Computed values

r²SCAN ΔSCF on r²SCAN+rVV10 geometries predicts that an F atom (bonded to C, and to Hf of the surface) of intact adsorbed CH3F on hydroxylated m-HfO2(-111) with terminal and bridging OH coverages of 2.3 and 2.3 nm⁻² (coverage 0.76 per nm²) (remark: its lab check passed, but had no case like this) has a BE(F 1s) relative to E_vac of the surface prior to adsorption (single-line experimental calibration) of 692.51 eV.